First-principles data

r²SCAN+rVV10 predicts that MoO$_{2}$Cl$_{2}$ on the bare nickel (111) surface (coverage 1.20 × 10¹⁴ cm⁻², molecular state) (remark: at best metastable, as a reacted form is lower in r2SCAN+rVV10) has a minimum Mo-Ni distance between adsorbate Mo and surface Ni of 2.48 angstrom, a minimum Cl-Ni distance between adsorbate Cl and surface Ni of 2.36 angstrom, a minimum O-Ni distance between adsorbate O and surface Ni of 1.93 angstrom, a largest Mo-Cl bond length change, adsorbed minus free molecule of 0.298 angstrom and a largest Mo-O bond length change, adsorbed minus free molecule of 0.286 angstrom.